DFT results

Calculations on rhombohedral Cd2Mn3SSe4 (R3m, no. 160) (at the lattice parameters of Cd2Zn3SSe4) with r²SCAN (remark: without LO-TO splitting) yield a highest phonon wavenumber at q = 0 (without LO–TO splitting) of 339 cm^-1.

Calculations on RbYS2 (P63/mmc) (+2.25% biaxial strain in the (10-10) plane) with WC (remark: without LO-TO splitting) yield a highest phonon wavenumber at q = 0 (without LO–TO splitting) of 304 cm^-1.

Calculations on monoclinic Ba2In2O5 (P21/c, no. 14) with HSE (remark: without LO-TO splitting) yield a highest phonon wavenumber at q = 0 (without LO–TO splitting) of 839 cm^-1.

Calculations on tetragonal InGa4P2Bi3 (I-4m2, no. 119) with r²SCAN (remark: without LO-TO splitting) yield a highest phonon wavenumber at q = 0 (without LO–TO splitting) of 304 cm^-1.